Simulation summary

Q: What does r2SCAN+rVV10 give for La2Al2Si2As (R-3m)?
A: The D_calc is 4.61 g cm⁻³, the cohesion energy is 4.95 eV/atom and the Fermi-level density of states is 0.279 per eV per atom.